When an F atom (bonded to 2 Hf of the surface) of reacted ClF3 (split into ClF2 (on Hf) and F (on Hf)) on hydroxylated m-HfO2(-111) with terminal and bridging OH coverages of 2.3 and 2.3 nm⁻² (adsorbed at an areal density of 0.76/nm²) is calculated with HSE06 ΔSCF on r²SCAN+rVV10 geometries (remark: not checked against measurements; other products may be lower), the ΔBE F 1s vs. gaseous ClF3 reference averaged over 3 F atoms bonded to Cl is -3.29 eV.